First-principles data

Formula, Case, Method, Remark, Difference in gas-referenced transition-state energy between the covered and clean surfaces (covered − clean) [eV]
reaction MoH2Cp2* → MoH2(cyclo[CCHCHCHCH])(Cp)* + H* on Si-terminated tetragonal MoSi2(112) precovered with 6.1 Cl per nm², 1.65 nm² cell, rev-vdW-DF2, "this method missed its lab check on clean surfaces' barriers; the surface itself rearranges; the layer rearranges into a higher form than its reference, and a lower one may exist; the search may have missed a lower arrangement of the layer; may include a further rebuilding of the surface; it binds differently on the clean surface", 0.99
"CH3CH(CH3)OH* → CH3CH(CH2)OH* + H*, Ru(0001), 3.1 Me-amd nm⁻² precoverage", "1.59 nm² cell, Me-amd: N,N'-dimethylacetamidinate", optB88-vdW//rev-vdW-DF2, "the same calculation in rev-vdW-DF2 missed its lab check on clean surfaces' barriers; the barrier may be too high, as the path starts above the reactants' lowest state; it binds differently on the clean surface; the clean surface's cell may differ in width", 1.07
the reaction Si2Cl6* → SiCl2SiCl3* + Cl* on Si-terminated NbSi2(10-12) precovered with 3.3 N(CH3)2 per nm², 1.53 nm² cell, RPBE//rev-vdW-DF2, "the layer rearranges into a higher form than its reference, and a lower one may exist; the search may have missed a lower arrangement of the layer; getting through the layer probably has a higher barrier; it binds differently on the clean surface", 0.60
the reaction SiH3N(CH3)2* → N(CH3)2* + SiH3* on Si-terminated IrSi(011) (axes b < a < c) precovered with 7.6 Cl per nm², 1.57 nm² cell, r²SCAN+rVV10//rev-vdW-DF2, "the same calculation in rev-vdW-DF2 missed its lab check on clean surfaces' barriers; the layer rearranges into a higher form than its reference, and a lower one may exist; it binds differently on the clean surface; the clean surface's value is doubtful", 3.10
CH2CHCH2* → CH2CHCH* + H* on Al/Rh-terminated RhAl(110) with 5.9 preadsorbed AlCl per nm², 1.01 nm² cell, optB88-vdW//rev-vdW-DF2, "the same calculation in rev-vdW-DF2 missed its lab check on clean surfaces' barriers; a lower path, on which other bonds change too, may exist; only an estimate, as no saddle converged", 1.58
H2O2* → OOH* + H* on acac-precovered Ir(111) (3.1 acac/nm²), "1.61 nm² cell, acac: acetylacetonate", rev-vdW-DF2, this method missed its lab check on clean surfaces' barriers; the layer has a lower arrangement that the search missed; the search may have missed a lower arrangement of the layer; it binds differently on the clean surface; the clean surface's cell may differ in width, 0.15
the reaction Mo((CH3)3CN)2Cl2* → Mo((CH3)3CN)2Cl* + Cl* on Mo(110) precovered with 11.4 Si per nm², 1.75 nm² cell, rev-vdW-DF2, this method missed its lab check on clean surfaces' barriers; the surface itself rearranges; the clean surface's value is doubtful, 3.19
"WOF4* → WOF3* + F* on I-precovered, Si-terminated tetragonal WSi2(112) (5.6 I/nm²)", 1.24 nm² cell, optB88-vdW//rev-vdW-DF2, "the same calculation in rev-vdW-DF2 missed its lab check on clean surfaces' barriers; the layer has a lower arrangement that the search missed; the surface itself rearranges; the layer rearranges into a higher form than its reference, and a lower one may exist; may include a further rebuilding of the surface; it binds differently on the clean surface; the clean surface's value is doubtful", 1.11
surface reaction Si2H6(a) → SiH3SiH2(a) + H(a) on the Si termination of NiSi2(111) in the presence of 15.6 preadsorbed Si atoms per nm², 1.15 nm² cell, r²SCAN+rVV10//rev-vdW-DF2, the same calculation in rev-vdW-DF2 missed its lab check on clean surfaces' barriers; it binds differently on the clean surface, 0.21
reaction SiH3CH3* → CH3* + SiH3* on Si-terminated CoSi2(111) precovered with 0.7 iPr-dad per nm², "1.49 nm² cell, iPr-dad: 1,4-diisopropyl-1,4-diazabutadiene", r²SCAN+rVV10//rev-vdW-DF2, the same calculation in rev-vdW-DF2 missed its lab check on clean surfaces' barriers; the clean surface's cell may differ in width, 0.18
Si3H8* → SiH3SiH2* + SiH3* on C54-TiSi2(111) (Si-terminated) with 4.4 CH3CH(CH3)O/nm² preadsorbed, 1.36 nm² cell, rev-vdW-DF2, "this method missed its lab check on clean surfaces' barriers; the layer has a lower arrangement that the search missed; the saddle has no imaginary mode on a rigid slab; the surface itself rearranges; counts from the reactant's rearranged layer; the top may be too high, as its layer is in a higher form than the reactant's; the search may have missed a lower arrangement of the layer; it binds differently on the clean surface", 2.62
reaction AlH3(N(CH3)3)* → AlH3* + N(CH3)3* on Al-terminated Al3Ta(110) precovered with 5.7 I per nm², 1.4 nm² cell, optB88-vdW//rev-vdW-DF2, "the same calculation in rev-vdW-DF2 missed its lab check on clean surfaces' barriers; the surface itself rearranges; the layer rearranges into a higher form than its reference, and a lower one may exist; only an estimate, as no saddle converged; it binds differently on the clean surface", 0.53